CdZn5O6 [Pm], Al substituting for Zn (site 4 of 5), 1 in 10 / DFT-HSE06 / theoretical widest gap near the Fermi level 1.790 eV / theoretical gap between filled and empty levels 0.000 eV
CaWO4 [I41/a], Au substituting for W, 1 in 8 / HISS (remark: doubtful) / theoretical widest gap near the Fermi level 1.782 eV
Ga$_{5}$AlP$_{5}$As [P1, no. 1], neutral P antisite on the Ga site (site 4 of 5), 24 atoms per supercell / DFT-HSE06 / theoretical widest gap near the Fermi level 0.598 eV / theoretical gap between filled and empty levels 0.000 eV
Mg$_{2}$GaPN$_{4}$ [Pmn2$_{1}$, no. 31], Ge on the Ga site, 1/4 substitution / DFT-HSE06 / theoretical widest gap near the Fermi level 1.818 eV / theoretical gap between filled and empty levels 0.938 eV / net spin moment of the cell 1 μB / largest spin moment on one atom 0.157 μB
monazite-type LaAsO$_{4}$ / BEEF-vdW / theoretical widest gap near the Fermi level 4.447 eV / theoretical gap between filled and empty levels 4.447 eV
cubic CaF$_{2}$, O on the F site, 12.5% O doping / sX-LDA (remark: doubtful: the cell's symmetry or starting geometry may have kept it from a lower structure) / theoretical widest gap near the Fermi level 5.601 eV / theoretical gap between filled and empty levels 0.000 eV; vs experimental value: undoped CaF2 (Fm-3m): band gap 12.0 eV (approximate value)
Zn$_{3}$Mo$_{2}$O$_{9}$ [P2$_{1}$/m, no. 11], Fe on the Mo site (site 2 of 2), 1/4 substitution / GW (G₀W₀@r2SCAN) / theoretical widest gap near the Fermi level 3.351 eV / theoretical gap between filled and empty levels 3.351 eV
SiC [Amm2], neutral C vacancy (next to 4 Si), 48-atom cell / DD-r2SCANH / theoretical widest gap near the Fermi level 1.156 eV / theoretical gap between filled and empty levels 1.156 eV; vs experimental value: undoped SiC (4H): band gap 3.2 eV (approximate value)
Lu$_{2}$GeSiO$_{7}$ [Cm, no. 8] / DFT-HSE06 / theoretical widest gap near the Fermi level 6.145 eV / theoretical gap between filled and empty levels 6.145 eV
In$_{3}$GaAl$_{3}$P$_{7}$ [Cm, no. 8] / DFT-PBEsol (remark: doubtful: it relaxed to a cell whose proportions differ from the given one's by over 8%) / theoretical widest gap near the Fermi level 1.002 eV / theoretical gap between filled and empty levels 1.002 eV
Ni$_{2}$GeO$_{4}$ [Fd$\bar{3}$m, no. 227], Au on the Ge site, 1/4 substitution / r2SCAN+rVV10 (remark: doubtful) / theoretical widest gap near the Fermi level 0.905 eV / theoretical gap between filled and empty levels 0.000 eV
Mg$_{2}$Zn$_{2}$Se$_{3}$Te [Cm, no. 8], S on the Se site (next to 1 Mg and 3 Zn), 1/12 substitution / DFT-HSE06 / theoretical widest gap near the Fermi level 2.408 eV / theoretical gap between filled and empty levels 2.408 eV
InAl$_{7}$N$_{8}$ [Pm, no. 6] / DFT-HSE06 / theoretical widest gap near the Fermi level 3.955 eV / theoretical gap between filled and empty levels 3.955 eV
Pb4SeTe3 [P-1], Bi substituting for Pb (next to 1 Se and 5 Te), 1 in 16 / DFT-HSE06 / theoretical widest gap near the Fermi level 0.891 eV / theoretical gap between filled and empty levels 0.000 eV
InAl$_{4}$As$_{3}$Sb$_{2}$ [Cm, no. 8], neutral As antisite on the Al site (next to 2 As and 2 Sb), 30 atoms per supercell / sX-LDA / theoretical widest gap near the Fermi level 0.656 eV / theoretical gap between filled and empty levels 0.656 eV
Al$_{2}$CS [P$\bar{4}$m2, no. 115], Ge on the C site, 1/8 substitution / DFT-HSE06 (remark: doubtful) / theoretical widest gap near the Fermi level 0.499 eV
ZrSSe [P3m1] / evGW@r2SCAN / theoretical widest gap near the Fermi level 1.079 eV / theoretical gap between filled and empty levels 1.079 eV; vs experimental value: ZrSSe (P-3m1): band gap 1.46 eV (single crystal, n-type, approximate)
MgZnGa$_{4}$O$_{8}$ [C2/m, no. 12], neutral Mg antisite on the Ga site (4-fold site), 28 atoms per supercell / HISS / theoretical widest gap near the Fermi level 3.596 eV / theoretical gap between filled and empty levels 0.982 eV / net spin moment of the cell 1 μB / largest spin moment on one atom 0.303 μB; vs experimental value: undoped Zn0.5Mg0.5Ga2O4 (alloy, spinel, Fd-3m): optical gap 4.75 eV (single crystal, 298 K, direct, from α² extrapolation, optical absorption)
Sc$_{2}$BiSbTe$_{6}$ [P1, no. 1], Br on the Te site (site 4 of 6), 1/18 substitution / r2SCAN+D3(BJ) / theoretical widest gap near the Fermi level 0.908 eV / theoretical gap between filled and empty levels 0.000 eV
Ca$_{4}$AsS$_{2}$Cl [I4/mmm, no. 139], Te on the As site, 1/4 substitution / r2SCAN+D3(BJ) / theoretical widest gap near the Fermi level 1.600 eV / theoretical gap between filled and empty levels 0.000 eV
AuBiOSe [P2$_{1}$, no. 4] / SCAN+rVV10 / theoretical widest gap near the Fermi level 1.003 eV / theoretical gap between filled and empty levels 1.003 eV
CaBi$_{2}$ZrO$_{6}$ [R3, no. 146], neutral Ca interstitial, 30 atoms per supercell / DD-r2SCANH+SOC / theoretical widest gap near the Fermi level 2.568 eV / theoretical gap between filled and empty levels 2.568 eV
CsYIn$_{2}$Br$_{6}$ [R3, no. 146], S on the Br site (site 1 of 2), 1/18 substitution / DFT (LDA) / theoretical widest gap near the Fermi level 1.755 eV / theoretical gap between filled and empty levels 0.000 eV
zinc-blende HgSe [F-43m] / LC-ωPBE / theoretical widest gap near the Fermi level 4.689 eV / theoretical gap between filled and empty levels 4.689 eV; vs experimental value: band gap 0.0 eV (zero-gap material)